Computed values

Q: What does r²SCAN give for vacancy-mediated migration of Ag in RuSi (ruthenium monosilicide) [Pm-3m] (replacing silicon, with a silicon-site vacancy as its partner) (remark: this method missed its lab check; may not be converged with the cell's size)?
A: The activation energy of diffusion at a fixed vacancy concentration is 2.70 eV.

Task: estimate the ωB97M-V/SMD//B3LYP-D4 result for HCl-induced splitting of GaCl2(H2O)-PH2 (GaP model cluster) at its Ga–P bond under aqueous conditions (1 M pre-complexed etchant, +3 explicit H2O, new metal-ligand bond forms first) (remark: this method missed its lab check; the vibrations don't confirm a saddle; includes the metal's uptake of water; the metal may hold too few waters).
Answer: E_el(TS2, Ga–Cl forming) − E_el(separated reactants) -40.2 kJ/mol